Calculated properties

tetragonal WO3 (P4/ncc)
functional: HSE06@PBE
computed lowest direct band-gap energy E_dir: 2.751 eV
lab value: WO3 (P21/c): smallest direct gap 3.5 eV (direct optical gap, photoelectrochemical)